{"formula": "VP₂S₆", "sg": "P1", "xc": "r²SCAN+rVV10", "S a-axis RMS displacement at 298 K [Å]": 0.101, "S rms displacement from equilibrium along b, ⟨u_b²⟩^(1/2), at 298 K [Å]": 0.101, "rms displacement of S along c at 298 K [Å]": 0.117}